- NbSn₃Se₇Te [P3m1, trigonal]: DFT (LDA) (remark: doubtful: it includes the strain energy of another functional's geometry) formation energy from the elements -0.2 eV per atom
- TiNbGe₂Si₂ [C2, monoclinic], -1.6% strain applied along the [010] axis: PET-OMAD-S (machine-learned potential) strain energy 3.001 meV per atom, uniaxial stress (tension positive) -4.052 GPa
- B₃AlSb₃As [Pmm2, orthorhombic]: PET-OMat-S (machine-learned potential) (remark: without LO-TO splitting) highest-frequency Γ mode without LO–TO splitting 590 1/cm
- W₃GaC₂ [P6₃/mmc, hexagonal], pressure: 16 GPa: MS2 DOS within ~0.4 eV of E_F 0.582 states/eV per atom